First-principles data

Formula, Symmetry, System, Method, Remark, Result
HfSi2, Cmcm, "free-standing 3.89 nm thick (010) film, 26 atomic layers, both faces Si-terminated and cut 2.10 Å above the next Hf layer", RPBE on rescaled r²SCAN geometries, this method missed its lab check on elements' work functions, work function 5.13 eV
a shorted capacitor of polar (Pca21) ZrO2 (001) between Ti-ended TiN(111) electrodes, -, "8 cation planes thick, rock-salt TiN strained to fit the film, abrupt single-domain model, polarization counted from cubic fluorite, with 1 O removed for each outermost cation at its top interface, at the top electrode", r²SCAN+rVV10, "this method missed its lab check; a band edge is near the Fermi level in r2SCAN+rVV10, so carriers may spill into the film; electrons in the film probably pin an interface's barrier; includes any change in the interface's bonding", change in the electron barrier on polarization switching (pointing away from the electrode minus toward it) 0.99 eV
wurtzite GaN, P63mc, "Cd on Ga's site next to Mg on Ga's site, charge -1, spin 1/2, about Cs symmetry, nucleus: Ga with 4 N at 1.92 to 1.97 Å, 4.43 Å from the atom with the most spin, mean of 2 alike", PBEsol on HSE06 geometries, -, quadrupole coupling eQVzz/h of ⁶⁹Ga -9.71 MHz; net spin on the atom (in its Voronoi cell) 0.001 electrons
F grain boundary diffusion along the Σ9 (114)[11̄0] symmetric tilt boundary in fcc Ir, -, -, r²SCAN, this method missed its lab check, segregation energy from its most stable site in bulk Ir (negative if bound) -1.66 eV